Computed values

r²SCAN+U gives La3 O8 Pu1 Rb4 (space group R-3m) a mean Bader basin volume (Rb) of 25.1 Å³, a mean Bader basin volume (La) of 19.4 Å³, a mean Bader basin volume (Pu) of 19.3 Å³ and a mean Bader basin volume (O) of 16.7 Å³.
DFT-r2SCAN gives As2 Ca1 Ni2 Sr1 (space group P-3m1) a site moments (Ni) of 0.16 μB.
r²SCAN+rVV10 predicts that Au2 Bi4 La1 Y1 (space group P4mm) has an elastic constant (C11) of 101 GPa, an elastic constant (C12) of 48.0 GPa, an elastic constant (C13) of 58.8 GPa, an elastic constant (C33) of 88.1 GPa, an elastic constant (C44) of 23.7 GPa and an elastic constant (C66) of 31.8 GPa.
r²SCAN shifted to the HSE06 gap gives RaSc2F8 (space group C2/m) a refractive index at 589 nm (at 32° from c) of 1.60, a refractive index at 589 nm (at 25° from a) of 1.61 and a refractive index at 589 nm (along b) of 1.62.
DFT-r2SCAN gives IrCuSn4 (space group I41/amd) a field gradient Vzz (Cu) of 0.11 ×10²¹ V/m², a field gradient's asymmetry (Cu) of 0.00, a quadrupole coupling size (Cu) of 0.570 MHz, a highest NQR line (Cu) of 0.285 MHz, a field gradient Vzz (Sn) of -6.89 ×10²¹ V/m² and a field gradient's asymmetry (Sn) of 0.82.
DFT-r2SCAN gives Sc6Ir5Zn (space group Immm) a volume of 16.8 Å³/atom.
DFT-r2SCAN gives SrPdAl4 (space group Cmcm) a states at the Fermi level per eV per atom of its element (Sr 4d) of 0.33, a states at the Fermi level per eV per atom of its element (Pd 4d) of 0.12 and a states at the Fermi level per eV per atom of its element (Al 3p) of 0.27.
r²SCAN+rVV10 gives Cs1 I3 K1 Rb1 (space group P2_1/m) a field gradient Vzz (Cs) of 0.183 ×10²¹ V/m², a field gradient's asymmetry (Cs) of 0.35, a quadrupole coupling size (Cs) of 0.015 MHz, a highest NQR line (Cs) of 0.003 MHz, a field gradient Vzz (Rb) of -1.71 ×10²¹ V/m² and a field gradient's asymmetry (Rb) of 0.25.
DFT-r2SCAN predicts that Al2 Mn1 Rh1 (space group P4/mmm) has a unscreened plasma energy of free electrons of 3.92 eV, a lowest plasmon of 19.20 eV, a plasmonic quality −ε1/ε2 at 633 nm of 0.13, a sunlight absorbed by an opaque piece of 41 %, a daylight through a 10 nm film of 27 % and a mean interband ε2 from 800 to 2500 nm of 41.
DFT-HSE06 predicts that strontium magnesium tetrafluoride (space group I4_1/a) has a theoretical least direct gap of 9.06 eV and a theoretical band gap with spin-orbit coupling of 9.06 eV.
DFT-r2SCAN gives Hf3Pd2N (space group Cmmm) a mean Bader basin volume (Hf) of 14.3 Å³, a mean Bader basin volume (Pd) of 20.7 Å³ and a mean Bader basin volume (N) of 11.9 Å³.
r²SCAN+U+rVV10 predicts that K3V2Cl9 (space group P63/mmc) has a nearest neighbours (V–Cl) of 2.29 Å and a nearest neighbours (K–Cl) of 3.35 Å.
DFT-r2SCAN gives Hf2InN (space group P63/mmc) a states at the Fermi level of 0.36 per eV per atom.
r²SCAN+rVV10 gives Fe1 Ni2 Te6 (space group C2/m) a states at the Fermi level of 0.43 per eV per atom.
r²SCAN+U gives GdMnSbO6 (space group P312) a distance to the next valence band of its spin of 0.07 eV.
DFT-r2SCAN gives As2 Ba1 O6 Rb2 (space group C2/m) a nearest neighbours (As–O) of 1.68 Å, a nearest neighbours (Ba–O) of 2.64 Å and a nearest neighbours (Rb–O) of 3.01 Å.